Calculations on Au_6 cluster on monolayer MoTe2 (without surface reaction) with rev-vdW-DF2 (remark: the same calculation in r2SCAN+rVV10 missed its lab check; the flat form isn't level) yield a heaped or upright form energy, taken relative to the flat-lying form of 0.11 eV.
Calculations on Pd_4/β-Si3N4(10-10) with surface NH2 and NH densities of 4.5 and 4.5 nm⁻², respectively (without surface reaction) with HSE06+D3(BJ)//r²SCAN+rVV10 (remark: the same calculation in r2SCAN+rVV10 missed its lab check; the flat form isn't level) yield a heaped or upright form energy, taken relative to the flat-lying form of -0.25 eV.
With PBEsol, we obtain for 3-atom iron nucleus on α-cristobalite SiO2(101) bearing 4.9 single (non-geminal) silanols per nm² (without surface reaction) (remark: the same calculation in r2SCAN+rVV10 missed its lab check; may include a change of the surface itself; rests on an intact structure that is metastable against reacting with the surface) a heaped or upright form energy, taken relative to the flat-lying form of -0.05 eV.